DFT results

According to hybrid DFT (HSE06), substitutional Al on the Si site (Al_Si) (site 2 of 3) in silica (SiO₂) (space group C2/m) (1/12 substitution) has a theoretical widest gap near the Fermi level of 6.556 eV, a theoretical gap between filled and empty levels of 0.560 eV, a net spin moment of the cell of 1 μB and a largest spin moment on one atom of 0.244 μB. As measured, undoped SiO2 (quartz, P3121) has a band gap of 9.0 eV (approximate).
At the r2SCAN+D4 level, a neutral Al-on-In antisite (Al_In) (site 2 of 2) in InAl₂N₃ (space group R3) (24 atoms per supercell) shows a theoretical widest gap near the Fermi level of 2.573 eV and a theoretical gap between filled and empty levels of 2.573 eV.